Within PET-OMAD-S (machine-learned potential), orthorhombic Mo3VSe8 (Imm2) (remark: doubtful: it includes the strain energy of another functional's geometry) is found to have a formation energy of -0.73 eV/atom.

Within HSE06, cubic RhGe2 (Fm-3m) is found to have a formation energy of -0.41 eV/atom.

NbTa2Ge2Si4 (Fmm2) was studied in PET-OMAD-S (machine-learned potential), where its formation energy equals -0.42 eV/atom.

Within PBEsol, ScNbRuIn (P4mm) is found to have a formation energy of -0.35 eV/atom.

Within vdW-DF3-opt2, cubic HfAuCuIn (F-43m) is found to have a formation energy of -0.28 eV/atom.

BaLuCuCoO5 (P4mm) was studied in PBEsol (remark: doubtful), where its formation energy equals -2.07 eV/atom.

Within SevenNet-l3i5 (machine-learned potential), C20H28Se4 (P-1) (remark: doubtful: it includes the strain energy of another functional's geometry) is found to have a formation energy of -0.06 eV/atom.

Within PBEsol, monoclinic In3AlN2As2 (Pm) is found to have a formation energy of -0.08 eV/atom.

monoclinic Ca3Mg2Ge4 (C2/m) was studied in MS-B86bl (remark: doubtful: it includes the strain energy of another functional's geometry), where its formation energy equals -0.48 eV/atom.

Within LAK, CoPdSi4 (P4/mmm) is found to have a formation energy of -0.09 eV/atom.

Within OFR2, tetragonal Au4Ag4Sn (I4/mmm) (remark: doubtful: it includes the strain energy of another functional's geometry) is found to have a formation energy of -0.05 eV/atom.

BaZnAsF (P4/nmm) was studied in PBEsol, where its formation energy equals -1.92 eV/atom.

Within PBEsol, Au7Pd2In2 (Immm) is found to have a formation energy of -0.18 eV/atom.

orthorhombic TaNbV2Cr2 (Imm2) was studied in PET-OMat-S (machine-learned potential), where its formation energy equals -0.13 eV/atom.

orthorhombic HfTiW2Si4 (Pmmm) was studied in PBEsol, where its formation energy equals -0.25 eV/atom.

HfVAl2N2 (Amm2) was studied in PBEsol, where its formation energy equals -0.61 eV/atom.

CdAlCl5 (Immm) was studied in PET-MAD-S 1.6 (machine-learned potential), where its formation energy equals -1.42 eV/atom.

trigonal Cd2PtSSe2 (P-3m1) was studied in LDA, where its formation energy equals -0.37 eV/atom.

tetragonal Cu8Ge (I4/mmm) was studied in OFR2 (remark: doubtful: it includes the strain energy of another functional's geometry), where its formation energy equals 0.01 eV/atom.

Within optB88-vdW, monoclinic TiSnSe2Te2 (P2/m) (remark: doubtful: it includes the strain energy of another functional's geometry) is found to have a formation energy of -0.55 eV/atom.

Within r2SCAN, orthorhombic Mg3HfTi2Pd6 (Cmmm) is found to have a formation energy of -0.65 eV/atom.

Within HSE06, trigonal CsLaCdCl6 (P312) is found to have a formation energy of -2.04 eV/atom.

Within PBEsol, orthorhombic Sr2CaNSb (Imma) is found to have a formation energy of -1.05 eV/atom.

orthorhombic CaFeOTe (Cmcm) was studied in HSE06, where its formation energy equals -1.78 eV/atom.